{"formula": "decomposition of Mo(PF3)4* to Mo(PF3)3* + PF3* on the Si-terminated (10-11) facet of hexagonal-phase MoSi2", "xc": "rev-vdW-DF2", "dTS(Mo-P), breaking bond [Å]": 2.97, "ν_imag of the transition state (magnitude, slab frozen) [cm^-1]": 44, "Bader charge on the adsorbate in the transition state (net) [e]": -0.20, "ZPE correction to the forward barrier [eV]": -0.04}